Calculated properties

4H-SiC, ($\mathrm{O_{i}}$–$\mathrm{P_{Si}}$) defect complex, 4H polytype, charge 0, spin 1/2, on the hexagonal site of Si, about Cs symmetry, nucleus: Si with 4 C at 1.84 to 1.88 Å, 2.75 Å from the atom with the most spin by HSE06 (remark: this charge is never the stable one; the isotropic part lacks core polarization) → isotropic ²⁹Si hyperfine coupling a -18.4 MHz, axial ²⁹Si hyperfine coupling b (A∥ = a + 2b) -0.56 MHz